Calculated properties

When the tantalum tungsten selenide TaW3Se8 in P-6m2, no. 187 (-1.6% equibiaxial strain in (0001)) is calculated with GFN1-xTB (tight binding), the average volume per atom is 18.2 Å3/atom.

When the zirconium tungsten molybdenum carbide ZrW2MoC4 in C2/m, no. 12 is calculated with DFT (PBEsol), the density of states N(E) averaged over approximately EF ± 0.2 eV is 0.412 states/eV per atom.